DFT results

r²SCAN-L predicts that Mg₂ScSn₃ (Cmmm) has a calculated E_g of 0.00 eV.

r²SCAN predicts that a Pt-on-Ni substitution in Hf₂NiAsP (P6₃/mmc) (1 in every 6 substituted) has an energy of substitution of 0.38 eV.

r²SCAN+rVV10 gives InCoF₆ (R-3) (remark: doubtful: the cells may differ in a second way, such as a distortion that only some of them made, so their differences needn't come from the stated change) a DOS near E_F (about ±0.4 eV) of 0.346 states/eV per atom.

r²SCAN+SOC gives CaInClBr₂ (Cmcm) (remark: doubtful: it includes the strain energy of another functional's geometry) a formation enthalpy of -1.88 eV per atom.

r²SCAN+D3(BJ)-ATM predicts that TaMo2S6 (Cm) has a volume of 18.4 Å³ per atom.

WC predicts that a neutral missing Cu atom in CuRh₂O₄ (Fd-3m) (supercell size: 28 atoms) has a DOS near E_F (about ±0.4 eV) of 0.883 states/eV per atom, a spin polarisation near the Fermi level of -12.15 %, a total spin moment per cell of 2.324 Bohr magnetons and a maximum local spin moment of 0.195 Bohr magnetons.

HSE12 predicts that a freestanding sheet of PbI₂ (P3m1) (N = 2 layers) has a VBM depth below vacuum of 6.99 eV.

HSE06+D3 gives ZrSnS4 (C2/c) a volume of 23.6 Å³ per atom.

PBEsol gives an Y-on-Sc substitution in ScHfPd₆ (P6₃/mmc) (1 in every 4 substituted) a DOS near E_F (about ±0.4 eV) of 0.505 states/eV per atom.

r²SCAN gives Fe substituting for Cr (site 2 of 5) in Nb3Cr5N4 (P4mm) (1 in 20) (remark: doubtful) a unit-cell edge length a of 3.011 Å, a c of 14.64 Å, an average distance from the dopant site to its nearest neighbor of 2.056 Å and a per-atom volume change ΔV/V_0 of -0.242 %.

PBEsol predicts that a Li-on-Ag substitution (next to 3 In and 6 Sr) in SrAgIn (P31m) (1 in every 9 substituted) has an energy of substitution of 0.37 eV.

HSE06 gives the (0 1 0) surface plane of ordered In₀.₅Ga₀.₅S (C2/c) (t_film = 11.9 Å) (remark: doubtful: it includes the strain energy of another functional's geometry) a surface energy σ of 0.22 J m-2.

HSE06 predicts that Pt₃Ge₂Si₂ (C2/m) has a calculated E_g of 0.00 eV.

HSE06+D3 gives a freestanding sheet of ordered Sn₀.₆Ge₀.₄S₀.₄Se₁.₆ (Cm) (1-layer-thick film) (remark: doubtful) an EA of 5.30 eV.

TM predicts that a Zn-on-Mg substitution in Mg₂CuAlSe₄ (I-42m) (1 in every 8 substituted) (remark: doubtful: it includes the strain energy of another functional's geometry) has an energy of substitution of 1.25 eV.

r²SCAN+D3(BJ)-ATM gives Ti₁₀B₅CSi₄ (Pm) (remark: doubtful: it includes the strain energy of another functional's geometry) a formation enthalpy of -0.59 eV per atom.

PBEsol+D3(BJ) predicts that the (1 0 0) surface plane of CaO₂ (Pna2₁) (t_film = 3.5 Å) has an EA of 1.96 eV.

LDA gives Hf₂PSe (R3m) a formation enthalpy of -1.29 eV per atom.

r²SCAN+rVV10 predicts that neutral O in an interstitial position in CoPt₂Ni₂ (R3m) (35-atom supercell, referenced to the pure elements) (remark: doubtful: it includes the strain energy of another functional's geometry) has a formation energy of 3.08 eV.

HSE06 gives the (10-10) surface plane of Pd₆AlSn₂ (P-62m) (t_film = 12.1 Å) a calculated E_g of 0.00 eV.

HSE12s gives the (11-20) surface of BaYPt2P2 (P-3m1) (8.2 Å film) (remark: doubtful) a DOS near E_F (about ±0.2 eV) of 0.531 states/eV per atom.

r²SCAN gives a Zn-on-Ga substitution (site 2 of 2) in Sc₉Ga₃O₂ (P-3m1) (1 in every 6 substituted) a DOS near E_F (about ±0.4 eV) of 0.821 states/eV per atom.

r²SCAN gives HfZr₂In (P4/mmm) a unit-cell edge length a of 4.451 Å, a c of 4.438 Å, a density of 8.984 g cm⁻³, an average nearest-neighbor distance ⟨d_NN⟩ of 3.143 Å and an average distance from Zr to its 12 nearest neighbors of 3.144 Å.

TASK gives an I-on-Te substitution (site 2 of 3) in Sc₃SiTe₂ (C2/m) (1 in every 12 substituted) a DOS near E_F (about ±0.4 eV) of 0.409 states/eV per atom.